DFT results

We ran HISS on Sn on Hf's site next to a vacancy of O in monoclinic HfO2 [P21/c] (on the O site with 3 Hf neighbours at a mean 2.08 Å, net spin 1 μB at charge +1 and 0 μB at charge 0) (remark: one charge is never the lowest (negative U); such values missed their lab check) and found that its vertical optical emission energy, conduction band to defect, charge +1 before capture is 1.70 eV and its vertical absorption energy for exciting an electron from the defect at charge 0 to the conduction band is 4.67 eV.